Simulation summary

Crystal, Symmetry, Case, Functional, Remark, Result
orthorhombic Si₂CO₆, "C222, no. 21", at 7.5 GPa, DFT-PBEsol, -, a-axis length 4.788 Å; unit-cell edge length b 8.034 Å; unit-cell parameter c 5.213 Å; crystal density 2.719 g/cm^3; mean nearest-neighbour distance 1.468 Å; shortest center-to-vertex distance in the Si coordination polyhedron 1.598 Å
hexagonal WS₂ (tungsten disulfide), "P6₃/mmc, no. 194", "+2.4% biaxial strain in the (0001) plane, other dimensions held", optB86b-vdW, -, wavenumber of the lowest-lying optical phonon at the Brillouin zone centre (negative if imaginary) 22.61 cm⁻¹
orthorhombic IrRh, "Pmmm, no. 47", "-1.5% uniaxial strain along [001], other dimensions held", DFT-r2SCAN, -, density of states N(E) averaged over approximately EF ± 0.2 eV 1.055 states/eV per atom; E_strain 6.482 meV atom⁻¹; tension-positive uniaxial stress -9.954 GPa
Si2GeSn, R3m, -, DFT-PBE, -, atomic volume 24.8 Å³ per atom
hexagonal SnSb (tin antimonide), "P6/mmm, no. 191", -, WC, -, density of states N(E) averaged over approximately EF ± 0.2 eV 0.525 states/eV per atom; ⟨vF⟩ 13.35 10⁵ m/s
wurtzite aluminum nitride, "P6₃mc, no. 186", -0.5% uniaxial strain along [1-100], DFT-PBEsol, -, E_strain 0.270 meV atom⁻¹; tension-positive uniaxial stress -1.586 GPa
CuPt-ordered GaAlAs2, R3m, -, GFN1-xTB (tight binding), -, atomic volume 22.8 Å³ per atom
orthorhombic TaNbO₅, "Pmn2₁, no. 31", +3% biaxial strain in the (001) plane, SevenNet-0 (machine-learned potential), -, E_strain 16.49 meV atom⁻¹; mean in-plane stress σ∥ (positive = tensile) 5.674 GPa
SrHfTe₆, -, 2D sheet, DFT-r2SCAN, doubtful, work function 5.18 eV
rhombohedral In₂GaAlS₆, "R3, no. 146", -, DFT-PBE, -, ΔEf -0.64 eV per atom
BaSrHfTiO6, Pmm2, -, DFT-HSE06, -, computed bandgap 4.03 eV
monoclinic Mg₅Al, "P2/m, no. 10", -, LAK, doubtful: it includes the strain energy of another functional's geometry, ΔEf 0.03 eV per atom